Simulation summary

At the PBEsol on r2SCAN+rVV10 geometries level, a shorted capacitor of tetragonal (P4mm) PbTiO3 (001) between Ag(001) electrodes (16 cation planes thick, ending in TiO2 below and PbO above, fcc Ag strained to fit the film, abrupt single-domain model, polarized toward the top interface, reached by spontaneous reversal from the opposite polarity) (remark: not checked against measurements; the electrode is strained by up to 5.0%; sensitive to the k-mesh; a band edge is near the Fermi level in r2SCAN+rVV10, so carriers may spill into the film) shows an out-of-plane electric field E_film (negative if opposed to the polarization P) of -2.6 MV/cm.
According to r2SCAN+rVV10, (0001)-oriented wurtzite Zn0.67Mg0.33O between short-circuited vanadium-terminated VN(111) electrodes (rock-salt VN contacts strained to fit a film 8 cation layers thick, ordered alloy with the less common cation in zigzag chains, single polarization domain) (remark: not checked against measurements; an electrode reconstructed; an interface reacted; carriers spilled into the film in r2SCAN+rVV10, so barriers and fields reflect a pinned band edge, not the interface) has an out-of-plane electric field E_film (negative if opposed to the polarization P) of 10.0 MV/cm.
At the LDA on r2SCAN+rVV10 geometries level, a shorted capacitor of wurtzite Al0.67Sc0.33N (0001) between Ti-ended TiN(111) electrodes (8 cation planes thick, ordered alloy with zigzag chains of the rarer cation, rock-salt TiN strained to fit the film, single domain, with Ga in place of all the outermost cations at its top interface, polarized toward the top interface) (remark: not checked against measurements; the electrode is strained by up to 5.6%; an interface reacted) shows an out-of-plane electric field E_film (negative if opposed to the polarization P) of 0.2 MV/cm.
At the LDA on r2SCAN+rVV10 geometries level, a shorted capacitor of wurtzite Al0.67Sc0.33N (0001) between Mo(110) electrodes (8 cation planes thick, ordered alloy with zigzag chains of the rarer cation, bcc Mo strained to fit the film, single domain, with Y in place of all the outermost cations at its top interface, polarized toward the top interface) (remark: not checked against measurements; an interface reacted) shows an out-of-plane electric field E_film (negative if opposed to the polarization P) of 3.1 MV/cm.
At the r2SCAN+rVV10 level, (0001)-oriented wurtzite Zn0.67Mg0.33O between short-circuited nitrogen-terminated HfN(111) electrodes (film thickness 8 cation planes, less abundant cation ordered in zigzag chains, rock-salt-structured HfN strained in-plane to match the film, atomically sharp interfaces, single-domain state) (remark: not checked against measurements; an electrode reconstructed; a band edge is near the Fermi level in r2SCAN+rVV10, so carriers may spill into the film) shows an out-of-plane electric field E_film (negative if opposed to the polarization P) of -3.7 MV/cm.
At the PBEsol on r2SCAN+rVV10 geometries level, a shorted capacitor of polar (Pca21) Hf0.5Zr0.5O2 (111) between Rh(111) electrodes (6 cation planes thick, ordered alloy, fcc Rh strained to fit the film, abrupt single-domain model, polarization counted from cubic fluorite, with 1/2 O removed and 1/2 N added for each outermost cation at its top interface, polarized toward the top interface) (remark: not checked against measurements) shows an out-of-plane electric field E_film (negative if opposed to the polarization P) of -1.6 MV/cm.
At the TASK on r2SCAN+rVV10 geometries level, a shorted capacitor of polar (Pca21) Hf0.5Zr0.5O2 (111) between Ru(0001) electrodes (6 cation planes thick, ordered alloy, hcp Ru strained to fit the film, abrupt single-domain model, polarization counted from cubic fluorite, with Mo in place of the metal of the electrode's first plane at its top interface, polarized away from the top interface) (remark: not checked against measurements) shows an out-of-plane electric field E_film (negative if opposed to the polarization P) of 6.7 MV/cm.
At the PBEsol on r2SCAN+rVV10 geometries level, a w-AlN(0001) capacitor (Ag(001) electrodes, shorted, V = 0) (8 cation layers, fcc silver pseudomorphic to the film, single ferroelectric domain, abrupt junctions) (remark: not checked against measurements; the electrode is strained by up to 7.0%; an electrode reconstructed) shows an out-of-plane electric field E_film (negative if opposed to the polarization P) of -7.9 MV/cm.
According to RPBE on r2SCAN+rVV10 geometries, a metal-ferroelectric-metal stack of (001)-oriented Pca2_1 Hf0.5Zr0.5O2 and Si-terminated CoSi2(001) at zero bias (8 cation planes thick, ordered alloy, fluorite-type CoSi2 strained to fit the film, abrupt single-domain model, polarization counted from cubic fluorite, with 1/2 O removed for each outermost cation at its top interface, polarized away from the top interface) (remark: not checked against measurements; the electrode is strained by up to 5.1%) has an out-of-plane electric field E_film (negative if opposed to the polarization P) of -0.8 MV/cm.
According to TASK on r2SCAN+rVV10 geometries, a shorted FeCAP made of (111)-oriented Pca21 HfO2 and Ru(0001) electrodes (6 cation planes thick, hcp Ru strained to fit the film, abrupt single-domain model, polarization counted from cubic fluorite, with 1 O added for each outermost cation at its top interface, polarized toward the top interface) (remark: not checked against measurements) has an out-of-plane electric field E_film (negative if opposed to the polarization P) of 6.9 MV/cm.
At the PBEsol on r2SCAN+rVV10 geometries level, a shorted capacitor of tetragonal (P4mm) KNbO3 (001) between Ru-ended RuAl(001) electrodes (16 cation planes thick, ending in NbO2 below and KO above, CsCl-type RuAl strained to fit the film, abrupt single-domain model, polarized away from the top interface) (remark: not checked against measurements; the electrode is strained by up to 5.8%; sensitive to the k-mesh; carriers spilled into the film in r2SCAN+rVV10, so barriers and fields reflect a pinned band edge, not the interface) shows an out-of-plane electric field E_film (negative if opposed to the polarization P) of -1.5 MV/cm.
At the r2SCAN+rVV10 level, a shorted capacitor of polar (Pca21) Hf0.5Zr0.5O2 (001) between W(110) electrodes (8 cation planes thick, ordered alloy, bcc W strained to fit the film, abrupt single-domain model, polarization counted from cubic fluorite, with Pt in place of the metal of the electrode's first plane at its top interface, polarized toward the top interface) (remark: not checked against measurements; an electrode reconstructed) shows an out-of-plane electric field E_film (negative if opposed to the polarization P) of 8.0 MV/cm.
At the RPBE on r2SCAN+rVV10 geometries level, a shorted capacitor of tetragonal (P42/nmc) HfO2 (100) between RuAl(110) electrodes (8 cation planes thick, clamped to the polar phase's lattice, pseudocubic indices, fourfold axis in the plane along the polar phase's long axis, CsCl-type RuAl strained to fit the film, abrupt single-domain model) (remark: not checked against measurements; the film's middle turned polar) shows a through-thickness electric field in the film (absolute value) of 0.9 MV/cm.
According to r2SCAN+rVV10, a ferroelectric o-phase (Pca21) Hf0.5Zr0.5O2 (001) layer between two grounded N-terminated MoN (0001) contacts (film thickness 8 cation planes, chemically ordered alloy, NiAs-structured MoN strained in-plane to match the film, atomically sharp interfaces, single-domain state, P measured from cubic fluorite) (remark: not checked against measurements; the electrode is strained by up to 8.1%; an electrode reconstructed) has an out-of-plane electric field E_film (negative if opposed to the polarization P) of 3.9 MV/cm.
At the LDA on r2SCAN+rVV10 geometries level, a shorted capacitor of wurtzite Al0.67Sc0.33N (0001) between Ru(0001) electrodes (8 cation planes thick, ordered alloy with zigzag chains of the rarer cation, hcp Ru strained to fit the film, abrupt single-domain model, with 2/3 N added for each outermost cation at its top interface, polarized away from the top interface) (remark: not checked against measurements) shows an out-of-plane electric field E_film (negative if opposed to the polarization P) of -4.2 MV/cm.
According to r2SCAN+rVV10, a w-Al0.67Sc0.33N(0001) capacitor (Pt(111) electrodes, shorted, V = 0) (8 cation monolayers, zigzag cation ordering, fcc Pt electrodes strained to the film's in-plane lattice, abrupt single-domain, electrode metal of the first plane at the top interface swapped for Nb, P pointing from the top interface toward the bottom one) (remark: not checked against measurements; an electrode reconstructed) has an out-of-plane electric field E_film (negative if opposed to the polarization P) of 8.3 MV/cm.
According to LDA on r2SCAN+rVV10 geometries, a ferroelectric o-phase (Pca21) Hf0.5Zr0.5O2 (001) layer between two grounded Ti-terminated TiN (111) contacts (t = 8 cation planes, cation-ordered alloy, rock-salt TiN strained to lattice-match the film, sharp single-domain model, P measured from the cubic fluorite phase, 1/2 O vacancies per outermost cation at the top interface, P directed toward the top interface) (remark: not checked against measurements; the film became distorted at an interface) has an out-of-plane electric field E_film (negative if opposed to the polarization P) of -2.7 MV/cm.
According to LDA on r2SCAN+rVV10 geometries, an MFM capacitor at 0 V (ferroelectric: Pca21 Hf0.5Zr0.5O2 (111), both electrodes: Ir (111)) (6 cation planes thick, ordered alloy, fcc Ir strained to fit the film, abrupt single-domain model, polarization counted from cubic fluorite, with 1/2 O added and 1/2 H added for each outermost cation at its top interface, polarized toward the top interface) (remark: not checked against measurements) has an out-of-plane electric field E_film (negative if opposed to the polarization P) of 4.2 MV/cm.
According to r2SCAN+rVV10, a metal-ferroelectric-metal stack of (001)-oriented Pca2_1 HfO2 and Ni-terminated NiSi2(001) at zero bias (8 cation layers, fluorite (C1) NiSi2 pseudomorphic to the film, single ferroelectric domain, abrupt junctions, P relative to centrosymmetric cubic fluorite) (remark: not checked against measurements; the electrode is strained by up to 6.7%) has an out-of-plane electric field E_film (negative if opposed to the polarization P) of 2.8 MV/cm.
At the self-consistent HSE06 on r2SCAN+rVV10 geometries level, a short-circuited Pt(001)/BaTiO3(001)/Pt(001) capacitor with a tetragonal P4mm film (17 cation planes, BaO termination, fcc Pt electrodes adopting the film's in-plane lattice, abrupt single-domain model) (remark: not checked against measurements; a hybrid is unreliable in the metal) shows an out-of-plane electric field E_film (negative if opposed to the polarization P) of 1.5 MV/cm.